Calculated properties

According to PBEsol on r²SCAN+rVV10 geometries, the 10-cation-layer free-standing (112̄0) slab of hexagonal wurtzite GaN (P63mc) (with 4 H2O taken up on each face per 29 Å² cell) (remark: not checked against measurements) has an energy above the bulk hexagonal wurtzite phase (P63mc) plus free H₂O at 0 K of -257.5 meV per cation.